formula  system  functional  remark  result
free-standing (-101) slab of monoclinic (P21/c) ZrO2 with 8 cation layers  with 1 × (O replaced by NH) on each face per 35 Å² cell  one-shot HSE06 on r²SCAN+rVV10 orbitals and geometries  not checked against measurements; sensitive to the arrangement of H  change in ionisation energy from the bare film (from the bulk band edge, mean of both faces) -0.35 eV
a-TiO2 slab with 4.1 surface OH per nm²  reaction [C2H3O2]* + MoO2Cl2 → Cl* + [C2H3O2]MoO2Cl* at a full inhibitor layer of acetic acid (bound by AcOH + OH* → C2H3O2* + H2O; 4.1 per nm²), less one molecule per cell,, 1.46 nm² cell  ωB97M-V//r²SCAN+rVV10  not checked against measurements; one patch of a glass that a learned potential made  reaction energy (from the separated reactants to the adsorbed products) -0.53 eV